In2Al5GaTe4S4 (Cm)
functional: GW (G0W0 from r2SCAN)
remark: doubtful
calculated band gap: 0.7 eV

ScIrCoGa (F-43m), (110) surface, 10.7 Å film
functional: DFT (LDA)
calculated band gap: 0.0 eV

Br₂Cl₄Cs₂Te (I4/mmm, no. 139)
functional: v2-sregTM
calculated band gap: 2.5 eV

AuCu(110) surface (Pm3̄m, no. 221), 6.5 Å slab
functional: DFT-PBEsol
calculated band gap: 0.0 eV

Fe₂Mo(101̄0) surface (P6₃/mmc, no. 194), 4.0 Å slab
functional: DFT-HSE06
calculated band gap: 0.0 eV

NiAgAl2 (P4/mmm), (110) surface, 10.2 Å film
functional: DFT (LDA)
calculated band gap: 0.0 eV

NiPd₅Sn₈ (P1, no. 1)
functional: DFT-HSE06
calculated band gap: 0.0 eV

Co3PdFe (Cmcm)
functional: DFT-PBEsol
calculated band gap: 0.0 eV

Ta4NbW5 (P4/mmm), (110) surface, 9.1 Å film
functional: DFT-HSE06
calculated band gap: 0.0 eV

PbGeI4 (C2/m), sheet, 2 layers
functional: DFT-HSE06
calculated band gap: 2.9 eV

W3Au (Pm-3n)
functional: HSE12
calculated band gap: 0.0 eV

AsHf₂P(112̄0) surface (R3m, no. 160), 7.3 Å slab
functional: DFT-HSE06
calculated band gap: 0.0 eV

Al₃Au₂HfNiZr₂ (Amm2, no. 38)
functional: DFT (LDA)
calculated band gap: 0.0 eV

NNb₃Si(110) surface (Cmcm, no. 63), 9.4 Å slab
functional: r2SCAN+rVV10+SOC
calculated band gap: 0.0 eV

AsNi₂(111) surface (Fm3̄m, no. 225), 12.5 Å slab
functional: DFT-HSE06
calculated band gap: 0.0 eV

Cu₂O₃ (Fdd2, no. 43)
functional: r2SCAN+rVV10
calculated band gap: 0.4 eV